Computed values

Compound  System  Theory  Nearest-neighbour F–Ta distance, charge state 0 [Å]  Fluorine displacement from the lattice site in the 0 charge state [Å]
B-tantalum pentoxide  F_{O}, occupying 8f with 2 Ta neighbours at an average 1.92 Å  r2SCAN  2.05  0.09